Ba₄Hf₂ZrPbO₁₂ (No. 139) / r²SCAN (remark: doubtful: the cell and its end members may not have kept one structure) / ΔE_mix vs. P4/mmm Ba₂HfPbO₆ and P4/mmm Ba₂HfZrO₆ -6.889 meV atom⁻¹